Zr at the coincidence interface of Ru(0001) with β-Si3N4(0001), one solute atom per 1.58 nm², matched at 25:3 surface cells, rotated by 30°, Si3N4 strained by 2.6% and 2.6% | r2SCAN meta-GGA (remark: this method missed its lab check; an idealized interface, with no sites tried inside the Si3N4; includes a transfer of charge that parted faces wouldn't have) | Rice-Wang strengthening energy per solute atom (positive = strengthening, negative = embrittling), solute remaining on the Si3N4 surface: 0.93 eV | solute-induced change in the work of separation per unit area, with the solute left on the Si3N4 fracture surface: 0.09 J/m^2
Ta-doped (10-12)[1-210] symmetric tilt GB in hcp Ru, areal solute density 1/0.69 nm⁻² | RPBE (remark: only its sign in r2SCAN was checked against measurements) | ΔW_sep per solute atom (Rice-Wang), solute at the most stable site of either fracture surface, negative for embrittlement: 0.10 eV
Cu substituting for Sc at the Σ5 (210)[001] symmetric tilt grain boundary in L1_2-Al3Sc, areal solute density 1/1.12 nm⁻² | r2SCAN meta-GGA (remark: not checked against measurements) | ΔW_sep per solute atom (Rice-Wang), solute at the most stable site of either fracture surface, negative for embrittlement: 0.16 eV | change in work of separation per unit area (solute at its most stable site on either fracture surface): 0.02 J/m^2 | E_seg^FS (substitutional in bulk Al3Sc → lowest-energy site on either fracture surface, negative = bound): -1.08 eV
interstitial fluorine at the coincidence boundary between B20-type CoSi(001) and the Ti-terminated TiN(111) surface, one solute per 1.15 nm² of interface, lattice-matched at 6:15 surface cells with a 0° twist, mismatch strain of 1.5% and -2.4% taken up by TiN | RPBE (remark: the same calculation in r2SCAN missed its lab check; an idealized interface, with no sites tried inside the TiN; the interface was relaxed in a higher electronic state; the conductor would break within itself first) | Rice-Wang strengthening energy per solute atom (positive = strengthening, negative = embrittling), solute remaining on the TiN surface: -3.22 eV
Ge at the Σ3 (112)[1-10] symmetric tilt grain boundary in bcc Mo, one solute atom per 0.73 nm² | GGA-PBEsol (remark: only its sign in r2SCAN was checked against measurements) | ΔW_sep per solute atom (Rice-Wang), solute at the most stable site of either fracture surface, negative for embrittlement: -1.61 eV
O at the Mo(110)/Ru(0001) coincidence interface, area per solute 1.05 nm², surface cell ratio 15:16, relative rotation 24.7°, residual Ru strain 3% / 0.9% | RPBE (remark: the same calculation in r2SCAN missed its lab check; an idealized interface, with no sites tried inside the Ru) | ΔW_sep per solute atom (Rice-Wang), solute on the Ru fracture surface, negative for embrittlement: -2.01 eV
Mg at the coincidence interface of Cu(111) with β-Si3N4(0001), one solute atom per 0.50 nm², matched at 9:1 surface cells, rotated by 0°, Si3N4 strained by -0.3% and -0.3% | GGA-PBEsol (remark: the same calculation in r2SCAN missed its lab check; an idealized interface, with no sites tried inside the Si3N4; the conductor would break within itself first; the fracture surfaces are metastable; includes a transfer of charge that parted faces wouldn't have) | Rice-Wang strengthening energy per solute atom (positive = strengthening, negative = embrittling), solute remaining on the Si3N4 surface: -0.75 eV
W at the Rh(111)‖3C-SiC(111) coincidence interface, SiC being Si-terminated, one solute per 0.75 nm² of interface, lattice-matched at 4:3 surface cells with a 30° twist, mismatch strain of 0.7% and 0.7% taken up by SiC | RPBE (remark: the same calculation in r2SCAN missed its lab check; an idealized interface, with no sites tried inside the SiC; the conductor would break within itself first) | ΔW_sep per solute atom (Rice-Wang), solute on the Rh fracture surface, negative for embrittlement: -0.28 eV
Cl at the Σ7 (321)[-111] symmetric tilt grain boundary in fcc Rh, one solute atom per 0.81 nm² | GGA-PBEsol (remark: only its sign in r2SCAN was checked against measurements) | ΔW_sep per solute atom (Rice-Wang), solute at the most stable site of either fracture surface, negative for embrittlement: -3.49 eV
H in an interstice of the coincidence-type interphase boundary between (110)-oriented tetragonal MoSi2 and (0001)-oriented, Ta-terminated WC-type TaN, one solute per 0.71 nm² of interface, lattice-matched at 4:9 surface cells with a 0.1° twist, mismatch strain of 2.8% and 2.5% taken up by TaN | r2SCAN meta-GGA (remark: this method missed its lab check; an idealized interface, with no sites tried inside the TaN; the host has moments that may be an artifact; the conductor would break within itself first) | Rice-Wang strengthening energy per solute atom (positive = strengthening, negative = embrittling), solute remaining on the TaN surface: -1.61 eV | solute-induced change in the work of separation per unit area, with the solute left on the TaN fracture surface: -0.36 J/m^2
interstitial F at the (011) twin boundary in MnP-type NiSi, one solute atom per 0.66 nm² | GGA-PBEsol (remark: not checked against measurements) | ΔW_sep per solute atom (Rice-Wang), solute at the most stable site of either fracture surface, negative for embrittlement: -4.94 eV
S-doped Cu Σ5 (210)[001] symmetric tilt grain boundary (fcc), areal solute density 1/0.86 nm⁻² | r2SCAN meta-GGA (remark: only its sign was checked against measurements) | change in Griffith work of interfacial separation per solute atom (Rice-Wang, negative if embrittling), solute kept at the site where cleavage finds it: -1.32 eV | Δ(2γ_int), solute left at its as-cleaved site: -0.25 J/m^2
S at the Cu(111)/B1-TaN(111) CSL interface (Ta termination), one solute per 0.72 nm² of interface, lattice-matched at 13:9 surface cells with a 13.9° twist, mismatch strain of -2.3% and -2.3% taken up by TaN | GGA-PBEsol (remark: the same calculation in r2SCAN missed its lab check; an idealized interface, with no sites tried inside the TaN; the partner has distorted; the conductor would break within itself first) | Rice-Wang strengthening energy per solute atom (positive = strengthening, negative = embrittling), solute remaining on the TaN surface: -3.31 eV
Al substituting for Si at the Σ9 (221)[1-10] symmetric tilt grain boundary in fluorite CoSi2, areal solute density 1/1.27 nm⁻² | GGA-PBEsol (remark: not checked against measurements) | change in Griffith work of interfacial separation per solute atom (Rice-Wang, negative if embrittling), solute kept at the site where cleavage finds it: 0.28 eV
C54 TiSi2 with P substituted on Ti sites at the (011) twin boundary, A = 1.13 nm² per solute, unit cell set with c > b > a | GGA-PBEsol (remark: not checked against measurements; the fracture surfaces are metastable) | ΔW_sep per solute atom (Rice-Wang), solute at the most stable site of either fracture surface, negative for embrittlement: -2.64 eV
IrAl (CsCl prototype), Σ5 (310)[001] symmetric tilt GB, P on Ir site, areal solute density 1/0.85 nm⁻² | GGA-PBEsol (remark: not checked against measurements) | change in Griffith work of interfacial separation per solute atom (Rice-Wang, negative if embrittling), solute kept at the site where cleavage finds it: -0.68 eV
Si-site Sb at the coincidence heterointerface of CoSi2(111) and cubic (3C) SiC(111) with both surfaces terminated by Si, one solute per 1.10 nm² of interface, lattice-matched at 9:13 surface cells with a 13.9° twist, mismatch strain of 1.5% and 1.5% taken up by SiC | RPBE (remark: the same calculation in r2SCAN missed its lab check; an idealized interface, with no sites tried inside the SiC; includes a transfer of charge that parted faces wouldn't have) | Rice-Wang strengthening energy per solute atom (positive = strengthening, negative = embrittling), solute remaining on the SiC surface: -2.20 eV
P substituting for Si at the coincidence interface of Si-terminated CoSi2(111) with Ta-terminated WC-type TaN(0001), one solute atom per 0.86 nm², matched at 7:12 surface cells, rotated by 10.9°, TaN strained by -2.2% and -2.2% | RPBE (remark: the same calculation in r2SCAN missed its lab check; an idealized interface, with no sites tried inside the TaN; the conductor would break within itself first) | Rice-Wang strengthening energy per solute atom (positive = strengthening, negative = embrittling), solute remaining on the CoSi2 surface: -0.30 eV
O at the Mo(110)/TiN(111) coincidence interface with N-terminated TiN, one solute per 0.98 nm² of interface, lattice-matched at 14:13 surface cells with a 0.8° twist, mismatch strain of 0.2% and -2.7% taken up by TiN | GGA-PBEsol (remark: the same calculation in r2SCAN missed its lab check; an idealized interface, with no sites tried inside the TiN; the fracture surfaces are metastable) | ΔW_sep per solute atom (Rice-Wang), solute on the Mo fracture surface, negative for embrittlement: -2.50 eV
In at the Cu/TiN coincidence phase boundary with (111) planes facing each other and Ti-terminated TiN, one solute per 0.66 nm² of interface, lattice-matched at 4:3 surface cells with a 30° twist, mismatch strain of -2.4% and -2.4% taken up by TiN | r2SCAN meta-GGA (remark: this method missed its lab check; an idealized interface, with no sites tried inside the TiN; the conductor would break within itself first) | Rice-Wang strengthening energy per solute atom (positive = strengthening, negative = embrittling), solute remaining on the TiN surface: -0.78 eV | solute-induced change in the work of separation per unit area, with the solute left on the TiN fracture surface: -0.19 J/m^2
Cu solute at the Ru(0001)∥BLG coincidence-lattice interface, 1 solute per 0.82 nm², 13:16 surface-cell coincidence, twist 13.9°, graphene strain -1% and -1% | r²SCAN+rVV10 (remark: the same calculation in r2SCAN missed its lab check; an idealized interface, with no sites tried inside the graphene) | change in work of separation per solute atom (Rice-Wang model, solute left on the graphene surface, negative for embrittlement): 3.50 eV | change in the work of separation per area (solute on the graphene fracture surface): 0.68 J/m²
interfacial Cu in the Mo(110)/Ta-TaN(0001) coincidence interface (Ta-terminated TaN, WC structure type), one solute per 1.05 nm² of interface, lattice-matched at 15:14 surface cells with a 0.4° twist, mismatch strain of 1.4% and -0.7% taken up by TaN | r2SCAN meta-GGA (remark: this method missed its lab check; an idealized interface, with no sites tried inside the TaN; the host has moments that may be an artifact) | ΔW_sep per solute atom (Rice-Wang), solute on the Mo fracture surface, negative for embrittlement: -0.51 eV | segregation-induced change in ideal work of fracture per unit area, solute ending up on the Mo fracture surface: -0.08 J/m^2
B substituting for Si at the coincidence interface of C54 TiSi2(001) with Ti-terminated TiN(111), a single solute atom per 1.38 nm², 7:19 in-plane cell ratio, misoriented by 4.2°, TiN strained -3.1%/-3.6%, shortest axis taken as a and longest as c | GGA-PBEsol (remark: the same calculation in r2SCAN missed its lab check; an idealized interface, with no sites tried inside the TiN; the host has moments that may be an artifact; the interface was relaxed in a higher electronic state; the conductor would break within itself first) | Rice-Wang strengthening energy per solute atom (positive = strengthening, negative = embrittling), solute remaining on the TiSi2 surface: -0.72 eV
Pb-doped Au Σ5 (310)[001] symmetric tilt grain boundary (fcc), areal solute density 1/0.54 nm⁻² | r2SCAN meta-GGA (remark: only its sign was checked against measurements) | ΔW_sep per solute atom (Rice-Wang), solute at the most stable site of either fracture surface, negative for embrittlement: -0.63 eV | change in work of separation per unit area (solute at its most stable site on either fracture surface): -0.19 J/m^2